First-principles data

We ran HSE06 on orthorhombic Zr<sub>2</sub>AuB<sub>2</sub> (Cmmm) (remark: doubtful: it includes the strain energy of another functional's geometry) and found that its formation energy is -0.83 eV/atom.